r²SCAN+rVV10 predicts that CdTe (Pnnm) has a theoretical density of 5.71 g/cc, an E_hull (compound itself excluded from the hull) of 20 meV atom⁻¹ and a cohesive energy of the solid of 2.41 eV per atom. Measurements on CdTe (F-43m) find a cohesive energy of 2.2 eV per atom. Measurements on CdTe (cubic, F-43m) find a density of 5.85 g/cm³.